Computed values

r2SCAN run on Ca2NiC2 (calcium nickel carbide) [P-3m1, No. 164], (010) face, 6.6 Å film finished: surface energy = 0.74 J/m2
HISS run on beta-Nb2C, (11-20) face, 8.1 Å film (remark: doubtful: it includes the strain energy of another functional's geometry) finished: surface energy = 3.67 J/m2
r2SCAN+rVV10 run on CaWO4 [I41/amd], (100) surface, 3.7 Å film finished: surface energy = 0.57 J/m2
r2SCAN+SOC run on Nb3B4 (niobium boride) [Immm, No. 71], (100) face, 4.7 Å film (remark: doubtful: it includes the strain energy of another functional's geometry) finished: surface energy = 3.33 J/m2
r2SCAN run on intermetallic Pt2NiCuAl6 [Cm, No. 8], (010) face, 6.2 Å film finished: surface energy = 1.55 J/m2
r2SCAN run on Sc4CNO2 [I4/mmm, No. 139], (100) face, 9.0 Å film finished: surface energy = 1.21 J/m2
r2SCAN run on Ta8Pd [I4/mmm], (100) surface, 14.4 Å film finished: surface energy = 3.33 J/m2
WC run on Hf3Si (hafnium silicide) [I4/mmm, No. 139], (100) face, 8.2 Å film (remark: doubtful: it includes the strain energy of another functional's geometry) finished: surface energy = 1.82 J/m2